formula  space group  system  functional  result  measured
Ta2O5 (tantalum pentoxide)  #8  [001], [010] shear strain component = +1.5%  DFT-PBEsol  average electron effective mass 2.41 m_e  -
Mg3P2 (magnesium phosphide)  #164  -  DFT-PBEsol  unit-cell edge length a 4.136 Å; lattice parameter c 6.482 Å; density 2.332 g cm⁻³; mean nearest-neighbour distance 2.579 Å  Mg3P2 (Ia-3): density = 2.055 g/cm³